First-principles data

We ran r2SCAN+rVV10 on La6Sb3As2P [C2/m] and found that its ε2^inter(3 eV) is 10 and its ε2^inter(5 eV) is 8.0. We ran r2SCAN meta-GGA on LaRh₂Ga₂ [I4/mmm, tetragonal] and found that its N(EF) is 0.43 per eV per atom. When Mn₃FeNb₈O₂₄ [P2, monoclinic] is calculated with r2SCAN+U, the depth of the other spin channel's band edge below the valence band maximum is 0.65 eV and the fully spin-polarised energy range at the bottom of the conduction band is 0.04 eV. We ran r2SCAN meta-GGA on MgCuGa₂ [Cmcm, orthorhombic] and found that its Cu 3d electron count per atom (filled states) is 9.7, its band center ε_3d − EF of occupied Cu states is -3.98 eV, its Ga 4s electron count per atom (filled states) is 1.2, its band center ε_4s − EF of occupied Ga states is -6.81 eV, its Ga 4p electron count per atom (filled states) is 2.7 and its band center ε_4p − EF of occupied Ga states is -3.77 eV. We ran r2SCAN meta-GGA on Y₅Au₄In [P4/mmm, tetragonal] and found that its ρλ product along the least favorable axis is 18.8 ×10⁻¹⁶ Ω m². We ran r2SCAN meta-GGA on Ti₄Fe₂Ga₅ [P2/m, monoclinic] and found that its magnetic moment on the iron atom is 1.39 μB. When V₃SI₃Br₄ [Cm, monoclinic] is calculated with r2SCAN+U+rVV10, the average Bader charge of V is 1.53 e, the average Bader charge of S is -0.96 e, the average Bader charge of I is -0.43 e and the average Bader charge of Br is -0.58 e. We ran r2SCAN meta-GGA on Ni₂SnTe [P-6m2, hexagonal] and found that its shear modulus is 52.7 GPa, its Young's modulus is 137 GPa, its Poisson coefficient is 0.30, its mass density is 8.68 g cm⁻³, its bulk modulus B is 115 GPa and its universal anisotropy factor AU is 0.13. We ran r2SCAN meta-GGA on LiNH₂SO₃ [Pca2₁, orthorhombic] and found that its energy spacing of the two uppermost valence bands is 0.00 eV. When Zr₃FeSi₃ [C2/m, monoclinic] is calculated with r2SCAN meta-GGA, the ρλ product along the least favorable axis is 41.6 ×10⁻¹⁶ Ω m². When Sc₅Ir₄Au [P4/mmm, tetragonal] is calculated with r2SCAN meta-GGA, the reflection dip wavelength λ_dip is 400 nm and the reflectance at the dip minimum is 30 %. When Ca₂MgIrO₆ [P2₁/c, monoclinic] is calculated with r2SCAN meta-GGA, the n-type DOS effective mass is 2.4 m₀, the effective conduction band density of states (300 K) is 9.4e+19 cm⁻³, the E(next same-spin CB) − E(lowest CB) is 0.27 eV, the effective hole mass is 2.4 m₀, the m*_DOS,h is 2.3 m₀ and the 300 K effective density of valence-band states NV is 8.8e+19 cm⁻³.